Calculated properties

Within GGA-PBEsol, SrLa2Cu6 (space group No. 191) is found to have a frequency of the lowest Γ-point optical mode (negative values denote imaginary frequencies) of 83.42 cm^-1.